{"compound": "hexagonal Ti2AlB2", "space_group": "P-6m2", "method": "PBEsol, fully quasi-harmonic", "full-QHA α_V/3 at room temperature (PBEsol) [10⁻⁶/K]": 6.5}
{"compound": "rhombohedral Ba3CaPt2", "space_group": "R3m", "method": "r2SCAN meta-GGA", "solar-weighted absorptance of a planar surface [%]": 54, "Q_LSP (−ε′/ε″) at 633 nm": 0.30, "reflectance (633 nm) [%]": 44, "T_vis (daylight, 10 nm thick film) [%]": 54, "difference in reflectivity between polarization directions at a wavelength of 633 nm [points]": 6, "middle principal plasma frequency normalised by the highest": 0.92}
{"compound": "cubic RbBaIrH6", "space_group": "F-43m", "method": "DFT (PBEsol)", "crystallographic density D_x [g/cm3]": 5.32}
{"compound": "Tl2Sn", "space_group": "Cmcm", "method": "r2SCAN meta-GGA", "calculated band gap [eV]": 0.0}
{"compound": "monoclinic BaCo2O4", "space_group": "P21/m", "system": "temperature: 300", "method": "r²SCAN+U", "largest principal value of the r2SCAN+U BTE lattice thermal conductivity tensor at room temperature [W/m-K]": 34.88, "smallest principal value of the r2SCAN+U lattice thermal conductivity tensor at room temperature [W/m-K]": 10.49, "r2SCAN+U anisotropy ratio (max/min) of the lattice thermal conductivity at room temperature": 3.3, "average lattice thermal conductivity of the isotopically pure crystal at room temperature (BTE, r2SCAN+U) [W/m-K]": 26.78, "r2SCAN+U average phonon linewidth-to-frequency ratio at room temperature [%]": 0.7, "four-phonon contribution to the total scattering rate of heat-carrying phonons at room temperature (BTE, r2SCAN+U) [%]": 3}
{"compound": "trigonal KSnP", "space_group": "P3m1", "method": "r2SCAN meta-GGA", "exfoliation energy per unit area [meV Å⁻²]": 65.5}
{"compound": "CuZnSn3P5", "space_group": "C2", "method": "r²SCAN+rVV10", "net magnetic moment μ [μB/atom]": 0.0}
{"compound": "monoclinic Ti2O3(C2O4)", "space_group": "C2/m", "method": "r²SCAN+D4", "E_f [eV atom⁻¹]": -2.3}
{"compound": "tetragonal AuBI4", "space_group": "P-42c", "method": "r²SCAN+rVV10", "net magnetic moment μ [μB/atom]": 0.0}
{"compound": "CoP2", "space_group": "Pnnm", "system": "compare: structure", "method": "LDA against the same structure", "E − E_ref (LDA, ref: lower-energy structure in the trial report) [meV per atom]": 40}
{"compound": "tetragonal HgGeTe5", "space_group": "I-4", "method": "r²SCAN with spin-orbit coupling", "valley splitting at the valence band maximum (r2SCAN) [meV]": 0.000}
{"compound": "tetragonal Y3H2S3", "space_group": "I4/mmm", "method": "r²SCAN+rVV10", "width of the energy window where the principal components of Re ε differ in sign [eV]": 0.11, "chroma C*": 10, "L* colour parameter": 42, "redness (a*)": 0.00, "CIELAB b*": -10, "minimum plasma frequency over polarization directions [eV]": 1.08}
{"compound": "cubic ScHfRhPt", "space_group": "F-43m", "method": "DFT (PBEsol)", "mean atomic volume [Å³/atom]": 17}
{"compound": "CaSn2", "space_group": "R-3m", "method": "r2SCAN meta-GGA", "crystallographic density D_x [g/cm3]": 4.88, "E_coh [eV atom⁻¹]": 3.42, "N(E_F) [per eV per atom]": 0.169}
{"compound": "monoclinic PmTaO4", "space_group": "P2/c", "method": "r2SCAN meta-GGA", "static dielectric constant ε_0": 15}
{"compound": "monoclinic Be2GeF6", "space_group": "C2", "method": "r²SCAN+rVV10", "remark": "without LO-TO splitting", "highest Γ-point phonon frequency [cm⁻¹]": 889}